Computed values

PBEsol gives Cd6S3Se2Te (space group Cm) (remark: doubtful: the differences between the cells may be largely numerical noise or rounding) an orientationally averaged effective hole mass (harmonic average) of 0.220 mₑ.
GFN1-xTB (tight binding) gives MoSe8W3 (space group Pmm2) (+0.75% biaxial strain in the (010) plane) an orientationally averaged effective hole mass (harmonic average) of 0.710 mₑ, a strain-induced change in total energy of 1.308 meV/atom and a mean in-plane stress σ_∥ (positive = tensile) of 1.405 GPa.
PBE+D3 gives perovskite MgGeO3 (space group Pnma) (-1.5% uniaxial strain along [001]) an orientationally averaged effective hole mass (harmonic average) of 1.203 mₑ, a strain-induced change in total energy of 1.790 meV/atom and a uniaxial stress (tension positive) of -4.048 GPa.
PBEsol predicts that InO6ScZn3 (space group R3m) has an orientationally averaged effective hole mass (harmonic average) of 1.379 mₑ.
PBE+D3(BJ) gives Mo2Se3Te (space group P3m1) an orientationally averaged effective hole mass (harmonic average) of 1.153 mₑ.
LDA predicts that a sheet of BaIn2Te4 (on the lattice of BaBi2Te4) has an orientationally averaged effective hole mass (harmonic average) of 0.332 mₑ.
PBEsol predicts that Be2Zn2STe3 (space group Cm) has an orientationally averaged effective hole mass (harmonic average) of 0.265 mₑ.
PBE gives Cu2InAlO4 (space group C2/m) (-0.5% uniaxial strain along [100]) (remark: doubtful) an orientationally averaged effective hole mass (harmonic average) of 3.012 mₑ.
PBEsol predicts that ilmenite-type manganese metagermanate (-1% uniaxial strain along [0001]) (remark: doubtful) has an orientationally averaged effective hole mass (harmonic average) of 2.349 mₑ.
PBEsol+D3(BJ) predicts that LiSe2O2Cl (space group Imm2) has an orientationally averaged effective hole mass (harmonic average) of 1.088 mₑ.
PBE gives K4S4Sn (space group P-43m) (-1.5% biaxial strain in the (001) plane) (remark: doubtful) an orientationally averaged effective hole mass (harmonic average) of 6.088 mₑ.
PBE+D3 predicts that CdMg2O4Zn (space group P-4m2) (-2% uniaxial strain along [110]) (remark: doubtful) has an orientationally averaged effective hole mass (harmonic average) of 0.715 mₑ.
PBEsol predicts that Zr2N2S (space group P63/mmc) (+0.75% shear strain between [1-100] and [11-20]) has an orientationally averaged effective hole mass (harmonic average) of 0.447 mₑ.
optB88-vdW gives β-strontium cyanamide (space group R-3m) an orientationally averaged effective hole mass (harmonic average) of 0.867 mₑ.
rVV10 predicts that MgO2Sn (space group P4mm) (on the lattice of CdSnO2) has an orientationally averaged effective hole mass (harmonic average) of 1.170 mₑ.
LDA predicts that cobalt antimony sulfide (CoSbS) (space group P213) (-1.5% uniaxial strain along [001]) (remark: doubtful) has an orientationally averaged effective hole mass (harmonic average) of 0.529 mₑ.
PBEsol predicts that aluminum phosphide (AlP) (space group Pa-3) has an orientationally averaged effective hole mass (harmonic average) of 0.302 mₑ, a G_VRH of 49.70 GPa, a Young's modulus (Voigt–Reuss–Hill average) of 124.9 GPa, a C11 of 148.6 GPa and a C12 of 54.18 GPa.
PBE predicts that LiNaNbO6Ta (space group R3) (-1.6% biaxial strain in the (0001) plane) has an orientationally averaged effective hole mass (harmonic average) of 2.518 mₑ, a strain-induced change in total energy of 4.365 meV/atom and a mean in-plane stress σ_∥ (positive = tensile) of -3.522 GPa.
revPBE gives AlBaHSi (space group P3m1) (+1% biaxial strain in the (0001) plane) an orientationally averaged effective hole mass (harmonic average) of 0.674 mₑ, a strain-induced change in total energy of 1.557 meV/atom and a mean in-plane stress σ_∥ (positive = tensile) of 1.271 GPa.
PBEsol predicts that Sn3HfO8 (space group Pmmm) has an orientationally averaged effective hole mass (harmonic average) of 1.514 mₑ.
PBE+rVV10L gives Cd5MgS3Se3 (space group P3m1) an orientationally averaged effective hole mass (harmonic average) of 0.314 mₑ.
PBE+D3(BJ) gives SbScSe2Te (space group R3m) (remark: doubtful: the gap is so narrow that the bands may be inverted) an orientationally averaged effective hole mass (harmonic average) of 0.188 mₑ.
r²SCAN gives CdInO4Sc (space group Imma) (-1.5% uniaxial strain along [100]) (remark: doubtful) an orientationally averaged effective hole mass (harmonic average) of 2.889 mₑ.
PBEsol gives O6PbSr2Ti (space group P4/mmm) (remark: doubtful) an orientationally averaged effective hole mass (harmonic average) of 0.529 mₑ.